At the optB88-vdW//rev-vdW-DF2 level, Si2H6(ads) → 2 SiH3(ads) on Mo(321) with 6.3 preadsorbed Br atoms per nm² (1.11 nm² surface supercell) (remark: not checked against measurements; an adsorbed state may be short-lived; it may split as it lands; the layer rearranges into a higher form than its reference, and a lower one may exist) shows a reaction energy (each species adsorbed separately) of -1.98 eV.